{"formula": "Hg₄ZnSe₄Te", "sg": "Imm2", "case": "+2% biaxial strain in the (001) plane", "xc": "SevenNet-l3i5 (machine-learned potential)", "V/N [A^3/atom]": 30.9}
{"formula": "6R-TaSe₂", "sg": "R3m", "case": "+0.5% uniaxial strain along [11-20]", "xc": "r2SCAN+D3(BJ)", "theoretical electronic band gap [eV]": 0.00, "experiment": "unstrained TaSe2 (phase not stated): band gap 0 eV (a metal, no gap)"}
{"formula": "ZnCu2Ag", "sg": "P4/mmm", "xc": "HSE06 hybrid DFT", "theoretical electronic band gap [eV]": 0.00}
{"formula": "ZnCoO₂", "sg": "Pmmm", "xc": "PET-OMat-S (machine-learned potential)", "remark": "doubtful", "ΘD (elastic) [K]": 481.9}
{"formula": "C₁₈H₁₀S₄", "sg": "P1̄", "xc": "DD-RSH-CAM", "theoretical electronic band gap [eV]": 1.96}
{"formula": "Y₃AgPd₂Si₂Ge", "sg": "Amm2", "case": "+2% uniaxial strain along [100]", "xc": "r2SCAN meta-GGA", "V/N [A^3/atom]": 19.4}
{"formula": "LiZrIrSn", "sg": "P4/nmm", "xc": "r2SCAN meta-GGA", "mass per unit volume [g/cm³]": 9.562, "avg. NN distance rNN [Å]": 2.762}
{"formula": "CuSbTe", "sg": "Pmn2₁", "xc": "r2SCAN meta-GGA", "mass per unit volume [g/cm³]": 7.172, "avg. NN distance rNN [Å]": 2.679, "length of lattice vector a [Å]": 4.041, "unit-cell edge length b [Å]": 5.362, "c [Å]": 6.687, "mean distance d_avg of the 4 nearest atoms from the Te site [Å]": 2.752}
{"formula": "HfSn4Se10", "sg": "P-3m1", "case": "-0.5% biaxial strain in the (0001) plane", "xc": "HSE06@PBE", "theoretical lowest direct band-gap energy E_dir [eV]": 1.602}
{"formula": "Sr4Ti3O10", "sg": "I4/mmm", "case": "+4.5% shear strain between [110] and [001]", "xc": "PET-MAD-S 1.6+D3(BJ) (machine-learned potential)", "E(ε) − E(0) [meV atom⁻¹]": 6.905, "σ_shear [GPa]": 3.912}
{"formula": "Mo₄Co₂NiPt", "sg": "Pmm2", "xc": "SOGGA", "remark": "doubtful: it includes the strain energy of another functional's geometry", "formation energy per atom [eV/atom]": -0.08}
{"formula": "Ru₄CoPtAl₆", "sg": "P4/mmm", "xc": "r2SCAN meta-GGA", "V/N [A^3/atom]": 13.1}